Computed values

formula, symmetry, case, method, remark, result, expt.
N5RuTa4, "P-6m2, #187", -, r2SCAN meta-GGA, -, density of states within about 0.2 eV of the Fermi energy 0.394 states/eV per atom, -
ordered W0.5Mo0.5Se2, -, 2D sheet, r2SCAN meta-GGA, -, ionization potential 5.40 eV, -
CuBr2, P4/mmm, -, PBE+D3(BJ), doubtful, density of states within about 0.2 eV of the Fermi energy 0.607 states/eV per atom, -
B5N8Sc3, "P3m1, #156", -, PBE+D3(BJ), -, heat of formation -0.39 eV per atom, -
ordered Zr0.25Ti0.75N, "Cmmm, #65", -0.8% biaxial strain parallel to (001), r2SCAN meta-GGA, -, cell length a 6.085 Å; unit-cell edge length b 8.601 Å; lattice parameter c 3.087 Å; crystal density 5.979 g/cm3; average nearest-neighbour interatomic distance 2.129 Å; shortest center-to-vertex distance in the Ti coordination polyhedron 2.097 Å, -
Sr2TiNbO6, P4/mmm, at 9 GPa, r2SCAN meta-GGA, -, density of states within about 0.2 eV of the Fermi energy 0.190 states/eV per atom, -
Ge3O6S, "P2_1/m, #11", -, rev-vdW-DF2, -, volume per atom 14.0 Å³ per atom, -
cubic BaO3Zr, "Pm-3m, #221", uniaxial [001] strain of +1.5%, r2SCAN meta-GGA, -, E_strain 2.678 meV atom⁻¹; stress along the uniaxial loading direction (positive for tension) 3.983 GPa, -
GaAsP2Se6, R3, -, rVV10, -, softest optical mode frequency at q = 0 (negative if unstable) 33.49 1/cm, -
PdPtSi2, "Pmc2_1, #26", uniaxial [010] strain of -0.75%, DFT (PBE), -, density of states within about 0.2 eV of the Fermi energy 0.246 states/eV per atom; E_strain 0.502 meV atom⁻¹; stress along the uniaxial loading direction (positive for tension) -1.218 GPa, -
CoGeRu3Si3, "Pm, #6", -, WC, -, total magnetic moment per atom 0.05 μ_B/atom, -
Si6TaWZr, "P2, #3", uniaxial [010] strain of +0.75%, DFT (PBEsol), -, density of states within about 0.2 eV of the Fermi energy 0.308 states/eV per atom; E_strain 1.108 meV atom⁻¹; stress along the uniaxial loading direction (positive for tension) 3.171 GPa, -
MgTiH3, Cmcm, -, DFT (PBEsol), -, crystal density 2.826 g/cm3; average nearest-neighbour interatomic distance 1.875 Å; cell length a 3.024 Å; unit-cell edge length b 11.98 Å; lattice parameter c 4.880 Å; average Ti-site bond length (7 nearest neighbors) 1.889 Å, -
NiPtRu2, "C2/m, #12", -, LAK, -, density of states within about 0.2 eV of the Fermi energy 1.316 states/eV per atom; average Fermi velocity 3.311 10⁵ m/s, -
CdHg2SeTe2, "P3m1, #156", -, DFT (PBEsol), -, crystal density 7.200 g/cm3; average nearest-neighbour interatomic distance 2.735 Å; cell length a 4.519 Å; lattice parameter c 11.06 Å; average Hg-site bond length (4 nearest neighbors) 2.754 Å, -
Ge3S2Se, P2/m, -, PET-OMat-S (machine-learned potential), without LO-TO splitting, top zone-centre optical mode 221 1/cm, -
GeS, "R3m, #160", -, DFT (PBEsol), -, theoretical E_gap 0.26 eV, GeS (Pnma): band gap 1.6 eV
GaAlNAs, P3m1, -2% biaxial strain in the (0001) plane, DFT (PBE), -, theoretical E_gap 0.00 eV, -
ordered ZnSe0.5Te0.5, "P-4m2, #115", uniaxial [110] strain of -1%, DFT (PBE), -, volume per atom 26.4 Å³ per atom, -
CeMg, "Pm-3m, #221", uniaxial [001] strain of +2.4%, DFT (PBEsol), without LO-TO splitting, top zone-centre optical mode 226 1/cm, -
ordered AlAs0.5Sb0.5, "P3m1, #156", uniaxial [1-100] strain of -1%, PBE+D3(BJ), -, theoretical E_gap 0.51 eV, -
HfO6Sr2Ti, "I4/m, #87", -, MACE-MPA-0 (machine-learned potential), without LO-TO splitting, top zone-centre optical mode 795 1/cm, -
MnO6TiY2, "P4/mmm, #123", -, DFT (PBE), -, total magnetic moment per atom 0.27 μ_B/atom, -
L21 Co2GeZn, -, -, DFT (PBE), doubtful, density of states within about 0.2 eV of the Fermi energy 0.645 states/eV per atom, -